Computed values

Compound; Space group; Case; Method; Calculated VBM–CBM gap [eV]; observed
Ge2SnSiO8; No. 47; -; DFT-PBEsol; 1.50; -
V3B2; No. 127; -1.6% biaxial strain in the (001) plane; DFT-HSE06; 0.00; unstrained V3B2 (P4/mbm): band gap 0 eV (metallic, no gap)